Computed values

Ge₂SnS₃ (Pmmn, #59); HSE; computed E_g 1.20 eV
MgZrCu (P4/nmm, #129); mTASK; computed E_g 0.00 eV